Simulation summary

Formula, Symmetry, System, Theory, Remark, Formation energy [eV per atom], measured
NaLiBi2Te4, No. 51, "superlattice, 2/2 stacking", AM05, "doubtful: differences from other cells or methods may come from unequal k-meshes, smearings or other settings", -0.47, -
α-FeSO4, Cmcm, -, TPSS, doubtful: it includes the strain energy of another functional's geometry, -1.19, "formation enthalpy -928.85 kJ/mol, or -1.6045 eV/atom (298 K)"
NbSF2, No. 123, -, DFT (PBEsol), -, -2.06, -
K2PtSeS, No. 59, "superlattice, 2/2 stacking", DFT (LDA), -, -0.99, -
NbMoAs2, No. 11, -, DFT (PBEsol), doubtful: it includes the strain energy of another functional's geometry, -0.45, -
Sc4AlGaN6, No. 123, "superlattice, 1/1 stacking", DFT (PBE), doubtful: it includes the strain energy of another functional's geometry, -1.41, -
Ba6PNBi2, P-6m2, 2 + 2 superlattice, DFT (PBE), -, -0.80, -
NbCrAlC, No. 186, -, DFT (LDA), -, -0.35, -